{"formula": "Pd3Pt6ScY2", "sg": "C2/m, monoclinic", "case": "biaxially strained by +1.5% in the (010) plane, cell otherwise fixed", "xc": "PET-MAD-S 1.6 (machine-learned potential)", "energy relative to the unstrained structure [meV/atom]": 7.615, "mean in-plane stress (negative in compression) [GPa]": 4.690}
{"formula": "CuCdInS3", "sg": "Cm", "xc": "HISS", "computed direct band gap [eV]": 1.726}
{"formula": "Ti3Si", "sg": "Cmcm", "xc": "mBEEF", "mean atomic volume [Å^3/atom]": 15.4}
{"formula": "paramontroseite VO2", "sg": "Pnma", "case": "+2% biaxial strain in the (001) plane, other dimensions held", "measured": "unstrained VO2 (low-temperature phase, P21/c): highest zone-centre phonon 710 cm⁻¹ (infrared-active, E perpendicular to a_m, infrared spectroscopy)", "xc": "MACE-MPA-0 (machine-learned potential)", "remark": "doubtful: it relaxed to a cell whose proportions differ from the given one's by over 8%; without LO-TO splitting", "ω_max(Γ) [cm-1]": 675}
{"formula": "Ag3BiCd2O6", "sg": "C2/m, monoclinic", "case": "-1% equibiaxial strain in (010)", "xc": "MACE-MPA-0 (machine-learned potential)", "mean atomic volume [Å^3/atom]": 16.5}
{"formula": "AlAuSr2", "sg": "Amm2, orthorhombic", "xc": "PBEsol", "remark": "without LO-TO splitting", "ω_max(Γ) [cm-1]": 271}
{"formula": "Al2O3", "sg": "R3m, rhombohedral", "case": "+3% equibiaxial strain in (0001)", "xc": "PBEsol", "energy relative to the unstrained structure [meV/atom]": 25.55, "mean in-plane stress (negative in compression) [GPa]": 14.14}
{"formula": "Cd2MgO5Zn2", "sg": "R3m, rhombohedral", "case": "-1% equibiaxial strain in (10-10)", "xc": "HISS", "mean atomic volume [Å^3/atom]": 13.2}
{"formula": "Ca2PdCuAl4", "sg": "Amm2", "xc": "PBEsol", "DOS near E_F (about ±0.2 eV) [states/eV per atom]": 0.401, "Voigt–Reuss–Hill shear modulus [GPa]": 41.82, "aggregate Young's modulus Y (VRH) [GPa]": 102.7, "Poisson's ratio (Hill)": 0.228, "longitudinal sound velocity v_l (polycrystalline) [km s⁻¹]": 5.505, "polycrystalline transverse sound velocity [km s⁻¹]": 3.268}
{"formula": "HfMoS3Te", "sg": "P3m1", "xc": "optPBE-vdW", "mean atomic volume [Å^3/atom]": 22.5}
{"formula": "Ca2MgS2Te", "sg": "C2/c, monoclinic", "xc": "PBEsol", "mean atomic volume [Å^3/atom]": 23.7}
{"formula": "AlBaIn3", "sg": "I4mm, tetragonal", "xc": "WC", "DOS near E_F (about ±0.2 eV) [states/eV per atom]": 0.261}
{"formula": "As2Cd", "sg": "I4_122, tetragonal", "case": "uniaxially strained by -0.8% along [001]", "xc": "PET-OMAD-S (machine-learned potential)", "lowest optical phonon frequency at Γ (imaginary shown as negative) [cm-1]": 45.05}
{"formula": "La2O2Te", "sg": "P-3m1, trigonal", "xc": "PBEsol", "hole eff. mass (directional harmonic avg.) [m0]": 0.537, "Voigt–Reuss–Hill shear modulus [GPa]": 46.53, "aggregate Young's modulus Y (VRH) [GPa]": 118.9, "elastic modulus C11 [GPa]": 138.9, "elastic modulus C12 [GPa]": 61.49}
{"formula": "CsGa2KPb2", "sg": "P4mm, tetragonal", "xc": "HSE06", "remark": "doubtful: it relaxed to a cell whose proportions differ from the given one's by over 8%; without LO-TO splitting", "ω_max(Γ) [cm-1]": 151}
{"formula": "MgYIr2Ga2", "sg": "P-3m1", "xc": "BLYP", "mean atomic volume [Å^3/atom]": 19.0}
{"formula": "Hf2SnPtSe8", "sg": "P2/m", "case": "+2.4% uniaxial strain along [100]", "xc": "r2SCAN+D3(BJ)", "lowest optical phonon frequency at Γ (imaginary shown as negative) [cm-1]": -49.01}
{"formula": "Si5Sn", "sg": "I-4m2, tetragonal", "xc": "GLLB-SC", "m_e* [m0]": 0.29}
{"formula": "O6Si2Zr", "sg": "P-31m, trigonal", "xc": "r2SCAN", "remark": "without LO-TO splitting", "ω_max(Γ) [cm-1]": 834}
{"formula": "HfSe4Ti", "sg": "P2_1, monoclinic", "xc": "SevenNet-0+D3(BJ) (machine-learned potential)", "Voigt–Reuss–Hill shear modulus [GPa]": 23.05, "aggregate Young's modulus Y (VRH) [GPa]": 61.19, "ω_max(Γ) of the simulation cell [cm-1]": 227.9, "energy of mixing ΔE_mix (reference states: HfSe2 and TiSe2, both in space group P21/c) [meV/atom]": 11.13, "Poisson's ratio (Hill)": 0.327, "longitudinal sound velocity v_l (polycrystalline) [km s⁻¹]": 3.543}
{"formula": "stannite Ag2S4SiZn", "xc": "r2SCAN", "lowest optical phonon frequency at Γ (imaginary shown as negative) [cm-1]": 47.33, "orientationally averaged electronic relative permittivity ε_r,∞": 5.887, "direction-averaged n(0)": 2.426}
{"formula": "Se6SnTiZr", "sg": "P3m1, trigonal", "xc": "TPSS", "remark": "doubtful: it includes the strain energy of another functional's geometry", "ΔH_f [eV atom⁻¹]": -0.96}
{"formula": "wurtzite CdSe", "sg": "P6_3mc, hexagonal", "measured": "band gap 1.8 eV (hexagonal)", "xc": "HSE06", "computed band-gap energy [eV]": 1.64}
{"formula": "BiCsF6K", "sg": "P3m1, trigonal", "xc": "AM05", "mean atomic volume [Å^3/atom]": 19.6}
{"formula": "Bi4Sb2Se3", "sg": "P-3m1", "xc": "PBEsol+D3(BJ)", "computed band-gap energy [eV]": 0.33}
{"formula": "Hf2PtSe6", "sg": "R-3, rhombohedral", "xc": "r2SCAN+D3(BJ)+SOC", "remark": "doubtful", "m_e* [m0]": 1.02}
{"formula": "AlAu2GaO4", "sg": "P-6m2, hexagonal", "xc": "r2SCAN+D4", "remark": "without LO-TO splitting", "ω_max(Γ) [cm-1]": 792}
{"formula": "CaCo2SbSi", "sg": "I4mm, tetragonal", "xc": "r2SCAN", "lattice constant a [Å]": 3.975, "lattice parameter c [Å]": 10.77, "volumetric mass density [g/cm³]": 6.007, "nearest-neighbor distance averaged over all atoms [Å]": 2.460, "shortest Sb nearest-neighbour distance [Å]": 2.484, "first-shell Sb bond distance (max.) [Å]": 2.484}
{"formula": "Ga2YZn2", "sg": "I4/mmm, tetragonal", "xc": "r2SCAN", "mean atomic volume [Å^3/atom]": 17.9}
{"formula": "Ca3S2Se", "sg": "P-3m1, trigonal", "xc": "PET-MAD-S 1.6 (machine-learned potential)", "bulk elastic modulus [GPa]": 56}
{"formula": "HfZrTi2N4", "sg": "Cmmm", "xc": "r2SCAN", "mean atomic volume [Å^3/atom]": 10.8}
{"formula": "MgZn3S2Se2", "sg": "R3m", "xc": "DD-r2SCANH", "computed band-gap energy [eV]": 3.25}